Ge(100)-(2×1):H (one H on each dimer atom) with 0.8 H per nm² replaced by Br, surface area of 1.28 nm² per cell by r²SCAN+rVV10 (remark: this method missed its lab check on level shifts) → highest occupied level of the slab's upper half (relative to vacuum) -5.21 eV, lowest unoccupied level of the slab's upper half (relative to vacuum) -3.83 eV